Computed values

AsNb (space group I4_1md) ([100]–[001] shear strain: +1.8%) was studied in r²SCAN, where its lowest zone-center optical phonon frequency (negative if imaginary) equals 147.9 1/cm. Within HISS, Ta3Pt4Cu (space group Pmmm) is found to have a density of states within about 0.2 eV of the Fermi energy of 0.395 states/eV per atom, a Hill shear modulus of 104.8 GPa, a Young's modulus (Voigt–Reuss–Hill average) of 277.5 GPa, a ν_VRH of 0.324, a polycrystalline longitudinal sound velocity of 4.644 km/s and a transverse elastic wave velocity in the polycrystal of 2.368 km/s. fcc Cu was studied in HSE12, where its computed band-gap energy equals 0.0 eV. Measurements on it find a band gap of 0 eV (a metal, no gap). BaCaZn2Sn2 (space group P-3m1) was studied in GGA-PBEsol (remark: doubtful: it relaxed to a cell whose proportions differ from the given one's by over 8%), where its C33 equals 44.10 GPa, its C44 equals 33.75 GPa, its ν_VRH equals 0.215, its polycrystalline longitudinal sound velocity equals 3.814 km/s, its transverse elastic wave velocity in the polycrystal equals 2.298 km/s and its elastic Debye temperature θ_D equals 254.4 K. Within GGA-PBEsol, CMgTi3 (space group Pm-3m) (same cell size and shape as Ti3AlC) is found to have a lowest zone-center optical phonon frequency (negative if imaginary) of 225.4 1/cm. Within HSE, Ga6SSb3Se2 (space group C2/m) is found to have a formation enthalpy of -0.1 eV per atom. SSeZr (space group P2_1/m) was studied in MS2, where its computed E_g (direct) equals 1.074 eV. ordered In0.8Al0.2P (space group Imm2) was studied in HISS, where its hole effective mass (harmonic mean over directions) equals 0.266 m_e. SeTe5Ti3 (space group R3) was studied in r²SCAN+SOC, where its density of states within about 0.2 eV of the Fermi energy equals 0.409 states/eV per atom. Within r²SCAN+D3(BJ), F8MgSb2 (space group C2/m) (remark: doubtful) is found to have a hole effective mass (harmonic mean over directions) of 3.160 m_e. Within GGA-PBEsol, AlCo2NiPt2 (space group P4mm) is found to have a magnetization M of 0.5 Bohr magnetons per atom. Within GGA-PBEsol, CNTaW (space group Pm) (remark: doubtful) is found to have a ρ(300 K) of 28 micro-ohm cm. Within DFT-LDA, CGe3Si2 (space group P3m1) (biaxially strained by -0.5% in the (10-10) plane) is found to have a volume of 18 Å3/atom. AuRuSnZn (space group F-43m) was studied in r²SCAN, where its density of states within about 0.2 eV of the Fermi energy equals 0.704 states/eV per atom and its avg. Fermi velocity v_F equals 4.811 10⁵ m/s. Within SevenNet-0 (machine-learned potential), CdO2S2Sr2Zn (space group Cm) (remark: without LO-TO splitting) is found to have a highest Γ-point phonon frequency of 480 1/cm. ordered W0.5Mo0.5Pt2 (space group P4/mmm) (+2.4% uniaxial deformation along [001]) was studied in GGA-PBEsol, where its lowest zone-center optical phonon frequency (negative if imaginary) equals 41.46 1/cm. Within HISS, Mo7Ti (space group P4/mmm) ((001) in-plane biaxial strain of -3%, no out-of-plane cell relaxation) is found to have a computed band-gap energy of 0.0 eV. Within DD-PBE0, Br2ClF4IRb4 (space group Amm2) (same cell size and shape as Cs4Br2IClF4) is found to have a computed E_g (direct) of 5.753 eV. Hg3SeTe5Zn3 (space group P3m1) was studied in GGA-PBEsol, where its Hill shear modulus equals 16.76 GPa, its Young's modulus (Voigt–Reuss–Hill average) equals 44.78 GPa, its C11 equals 65.76 GPa, its C12 equals 35.87 GPa, its C13 equals 29.91 GPa and its C33 equals 88.81 GPa. Within GGA-PBEsol, C4Nb2TaV (space group Pmm2) is found to have an elastic Debye temperature θ_D of 721.9 K. Ti3MoCN (space group Imm2) was studied in r²SCAN, where its density of states within about 0.2 eV of the Fermi energy equals 0.452 states/eV per atom, its Drude plasma energy ħω_p averaged over directions equals 3.312 eV and its direction-averaged ρλ equals 16.44 10⁻¹⁶ Ω m². Within r²SCAN, BrN3Sr (space group P2_1/m) (same cell size and shape as SrN3Cl) is found to have a lowest zone-center optical phonon frequency (negative if imaginary) of 84.70 1/cm, a mean electronic dielectric constant ε_∞ of 3.376 and a zero-frequency electronic refractive index (directional average) of 1.837. Ga2MgSe4 (space group I-4) was studied in r²SCAN, where its C33 equals 55.91 GPa, its C44 equals 32.17 GPa, its largest normal-mode wavenumber at the simulation cell's Brillouin-zone center equals 283.9 1/cm, its ν_VRH equals 0.265, its polycrystalline longitudinal sound velocity equals 3.860 km/s and its transverse elastic wave velocity in the polycrystal equals 2.182 km/s. Within HSE, Ca4N6NbTa (space group C2) is found to have a formation enthalpy of -1.3 eV per atom.